Within r²SCAN ΔSCF, a Zn atom (with a share of the trapped electrons; neighbours O at 2.05, 2.06 and 2.14 Å; nearest metal Zn at 2.42 Å; 3.67 Å from the defect) at interstitial H (charge -1; as a hydroxyl; nearest metals Zn at 2.3 Å, Zn at 2.3 Å, Zn at 2.4 Å, Zn at 2.6 Å and Zn at 2.9 Å) in amorphous Ga-Zn mixed oxide with a molar Ga-to-Zn ratio of 1:5 (remark: not checked against measurements; a learned potential made the glass; it may ionize in a larger cell; metals trap two of the electrons, and in HSE06 such forms are almost never as stable as charge +1; includes a lasting rearrangement of the glass; without the cell's charged background, about 0.2 eV higher per unit of positive charge) is found to have a Zn 2p core-level shift (CLS) from the mean Zn binding energy in the pristine film of -0.35 eV.